DFT results

crystal & symmetry & theory & calculated band-gap energy [eV] \\
\hline
InGaAlSb3 & Imm2 & r2SCAN+rVV10 & 0.63 \\